Calculations on Li substituting for Ni in MnNiCl4 (space group Cmmm) (1 in 4) with DFT (PBE) yield a total spin magnetic moment of the cell of 13 μB and a largest atomic spin magnetic moment of 4.220 μB.